crystal & symmetry & case & theory & specific surface energy [J m⁻²] \\
\hline
Cu6I5Br & Cm & (22-1) slab & r2SCAN+rVV10 & 0.28 \\
oP10-chromium tetraboride & - & (101) slab, non-spin-polarized & r2SCAN & 2.45 \\
HfVGe & I4/mmm & (114) slab & r2SCAN & 2.20 \\
Sc3Cu2Ga & P-3m1 & (01-11) slab & r2SCAN & 1.45 \\
CdZnMnTe3 & Imm2 & (001) slab & r2SCAN+rVV10 & 0.48 \\
AgCu2SbTe4 & I-4 & (121) surface & r2SCAN+rVV10 & 0.42 \\
YF3 & Pm-3m & (110) surface & r2SCAN+rVV10 & 0.86 \\
Li3Au2In3 & R3m & (0001) slab & r2SCAN+rVV10 & 0.87 \\